Computed values

We ran vdW-DF2 on SiH3Cl on clean W(110) (undissociated, 0.88 molecules/nm²) (remark: at best metastable, as a reacted form is lower in r2SCAN+rVV10) and found that its shortest interfacial Si-W bond, adsorbate Si to substrate W is 2.56 Å.